formula & symmetry & system & theory & remark & result \\
\hline
a single Sb adatom at an A step (with a square microfacet) of Os(0001) & - & - & PBEsol & - & energy at the lower step edge relative to the terrace -1.253 eV \\
wurtzite AlN & P63mc, No. 186 & Li_{Al}–Y_{Al} center, charge -1, spin 1/2, about Cs symmetry, nucleus: Y with 5 N at 2.15 to 2.70 Å, part of the defect, 2.16 Å from the atom with the most spin & HSE06 & the isotropic part lacks core polarization & isotropic hyperfine constant a of yttrium-89 -8.37 MHz; A_dip(⁸⁹Y) (A∥ = A_iso + 2A_dip) -5.78 MHz \\
SiH2I2 adsorbed on Si-terminated IrSi(011) (axes b < a < c) precovered with 8.3 I per nm² & - & 1.57 nm² cell & RPBE//rev-vdW-DF2 & the same calculation in rev-vdW-DF2 missed its lab check on clean surfaces; an adsorbed state may be short-lived; it may split as it lands; it binds differently on the clean surface & change in adsorption energy relative to the clean surface (positive = weaker binding) 0.02 eV \\
Si & Fd-3m, No. 227 & substitutional C on the Si site at the core of a vacancy-type Frank partial, Burgers vector 1/3⟨111⟩, line along ⟨110⟩, fault plane (111), core structure: 5/7 ring, with every atom fourfold, one defect per 15.4 Å of line & HSE06 on r2SCAN geometries & the same calculation in r2SCAN missed its lab check & binding energy to the dislocation (positive = attractive) at a Fermi level 0.17 eV above the VBM 1.74 eV; binding energy to the dislocation (positive = attractive) at a Fermi level 0.92 eV above the VBM 1.74 eV \\
wurtzite GaN & - & F_{N}–Zn_{Ga} center, charge 0, spin 1/2, about C1 symmetry, nucleus: Ga with 3 N at 1.95 to 1.96 Å, with the most spin & PBEsol on HSE06 geometries & this charge is never the stable one & nuclear quadrupole coupling constant (NQCC) of gallium-69 33.9 MHz; Voronoi spin population of the atom 0.317 electrons \\
4H-SiC & - & N_{C}–S_{C} center, 4H polytype, charge 0, spin 1/2, on the hexagonal site of C and the quasi-cubic site of C, about Cs symmetry, nucleus: Si with 4 C at 1.88 to 1.90 Å, 2.75 Å from the atom with the most spin, mean of 2 alike & r2SCAN on HSE06 geometries & probably depends on the cell's size & Voronoi spin population of the atom 0.060 electrons \\
In substituting for Hf in amorphous Hf41Si11N48 & - & mean value over the sites sampled & PBEsol on r2SCAN geometries & not checked against measurements; a learned potential made the glass; some hops differ from the host atom's; sites were chosen for an easy hop of the host's atom & impurity–vacancy binding energy with a neighboring V_Hf (positive values mean attraction) 0.04 eV \\
N_O near the a-Al2O3/a-InGaZnO4 interface & - & interface 2, depth 0.4 Å into a-Al2O3, CN(Al) = 2, CN(In) = 2 & HSE06 & one site in one model & integrated spin density in charge state +1 0.00 Bohr magnetons; shortest bond distance from the N atom, to a neighbouring O, charge state +1 1.490 Å; partial charge of the nitrogen atom from intrinsic atomic orbitals, charge state +1 -0.64 e \\
As1 Ga1 & F-43m, No. 216 & Ti dopant on the Ga sublattice at the As-core Lomer dislocation (pure edge), Burgers vector 1/2⟨110⟩, line along ⟨110⟩, glide plane (001), core structure: 5/7 ring, one defect per 16.0 Å of line & r²SCAN & the crystal between the cell's cores is strongly sheared & distance between Ti and its closest neighboring atom at the core, charge -1 2.59 Å; Löwdin atomic charge of Ti at the dislocation core (defect charge state -1) 0.84 e; m_Hirshfeld(Ti) at the dislocation core, q = -1 1.63 Bohr magnetons; separation between the most favourable binding site and the centre of the dislocation core in charge state -1 3.1 Å; Voronoi excess volume, before segregation, of its most favourable core site at charge -1 18.9 % \\
a-InGaO (In:Ga = 1:2) & - & O atom (bonded to 1 In and 2 Ga; 2.94 Å from the defect) at an O vacancy holding one H (charge -1; as H on metal; the missing O was bonded to 1 In and 2 Ga; nearest metals Ga at 1.5 Å, In at 1.6 Å, Ga at 2.3 Å, Ga at 3.3 Å and In at 3.4 Å) & r²SCAN & such values missed their lab check; a learned potential made the glass; metals trap two of the electrons, and in HSE06 such forms are almost never as stable as charge +1 & NQCC C_Q for ¹⁷O 5.65 MHz; electric-field-gradient (EFG) asymmetry η 0.68 \\
ordered Mg0.25Zn0.75Se & P-43m, No. 215 & Cu_{Zn} center, alloy with an ordered atomic arrangement & r2SCAN with HSE06 band edges & this method missed its lab check on levels & zero-phonon line for electron capture in charge state 0 1.65 eV; relaxation energy E_rel (electron capture, initial charge 0) 0.22 eV; mean phonon energy ħω for electron capture at q = 0 25 meV; lower bound on the Huang–Rhys factor S for electron capture in charge state 0 8.8; classical nonradiative multiphonon (NMP) barrier for electron capture in charge state 0 2.34 eV; full width at half maximum of the emission band at 300 K for electron capture at charge 0 0.26 eV \\
zinc blende AlN with Sr on 12.5% of the cation sites and Zr on 12.5% of the cation sites & - & stress-free, one quasi-random Al36Sr6Zr6N48 cell & HSE06 on r2SCAN+rVV10 geometries & not checked against measurements & VBM position with the wurtzite VBM as zero, anion-aligned -0.37 eV; conduction-band offset relative to the wurtzite phase, aligned at the anions -0.03 eV \\